Computed values

| formula | space group | system | functional | remark | electron band mass [m_0] |
|---|---|---|---|---|---|
| VCrBa2SO5 | I4mm | - | HSE06 | not the ground state; doubtful | 0.94 |
| Ac4N2Te3 | C2/m | - | AM05 | - | 0.42 |
| Zn5S4Te | I-4m2 | - | PBEsol | - | 0.15 |
| Ga3B4As7 | R3m | - | r2SCAN | doubtful | 0.23 |
| ZnCdMg2Te4 | Amm2 | - | r2SCAN | - | 0.17 |
| Cu2LiRbBr4 | I222 | - | r2SCAN | - | 0.56 |
| BeCdHgSe3 | P3m1 | - | rMGGAC | - | 0.16 |
| KLiTa2O6 | Fm-3m | - | BLYP | doubtful | 0.43 |
| Ca3SeO6 | R-3 | - | TM | - | 0.61 |
| Pt2Si2SO5 | Cm | - | r2SCAN+rVV10 | - | 1.07 |
| Sn2Si5Ge | Pm | - | HSE06 | doubtful | 0.33 |
| Gd3Sc3TeO12 | R3 | - | HISS | - | 0.82 |
| Ba3SSe2 | P-3m1 | - | PBEsol | - | 0.41 |
| CaSr3Cl4Br4 | Cm | - | PBEsol | - | 0.36 |
| TiZnBaSe4 | P4/nbm | - | PBEsol | - | 1.13 |
| HfSe2IBr | C2 | - | rVV10 | - | 0.57 |
| IrRbS2 | R-3m | - | PBEsol | - | 0.35 |
| NbTaSrBa3S9 | P3m1 | - | r2SCAN | - | 0.40 |
| Ag2ZnSiS2Te2 | C2 | - | vdW-DF-C09 | - | 0.13 |
| Li4MgP2 | P42/mnm | - | PBEsol | - | 0.54 |
| Cd3MgGe2O8 | R-3m | - | PBEsol | - | 0.21 |
| LiBeP | P4/nmm | +1.5% uniaxial strain along [001], other dimensions held | mBJ | - | 0.35 |
| Cd3PbS2Te2 | P3m1 | - | HSE06 | - | 0.23 |
| Cs2Al2Sb2S | C2/m | - | LDA | - | 0.25 |
| SnScRbBr6 | P312 | - | LDA | doubtful | 6.17 |
| AuLu3O6 | P-1 | - | rev-vdW-DF2 | - | 1.62 |
| Ba2YO3F | P4/nmm | - | HSEsol | - | 0.66 |
| PbBa2SiSe6 | C2 | - | PBEsol | doubtful: the gap is so narrow that the bands may be inverted | 0.18 |
| AlGa2PO7 | Cm | - | LDA | - | 0.39 |
| Al5In2Sb7 | R3m | - | MGGAC | - | 0.34 |
| Nb2BaO6 | C2/m | - | HISS+SOC | - | 1.04 |
| Ag2ScYS4 | Cmm2 | - | r2SCAN+rVV10 | - | 1.08 |